Computed values

Crystal, Space group, System, Method, Work function φ [eV]
Sc2Mn3Co, "Cmcm, orthorhombic", (001) surface plane, DFT-r2SCAN, 3.00
HfCo3, R-3m, (01-18) surface, DFT-r2SCAN, 4.36
LaMn2SiC, "Cmcm, orthorhombic", (100) surface plane, DFT-r2SCAN, 3.65
Hf3IrC2, "P63/mmc, hexagonal", (10-10) surface plane, DFT-r2SCAN, 3.94
Rh2BeAl, "P4/mmm, tetragonal", (103) surface plane, DFT-r2SCAN, 4.56
MnFe2IrB2, "I41md, tetragonal", (110) surface plane, DFT-r2SCAN, 4.96
MgMn2Zn, "Fm-3m, cubic", (210) surface plane, DFT-r2SCAN, 3.83
Zr3RuO, Cmcm, (130) surface, DFT-r2SCAN, 3.91
kravtsovite (PdAg2S), -, (010) surface plane, r2SCAN+rVV10, 4.63
BaMgGe, "P4/nmm, tetragonal", (001) surface plane, DFT-r2SCAN, 1.61
CaNiPd2, "P4/mmm, tetragonal", (221) surface plane, DFT-PBEsol, 3.52
W2MnB2, "Cmmm, orthorhombic", (111) surface plane, DFT-r2SCAN, 4.80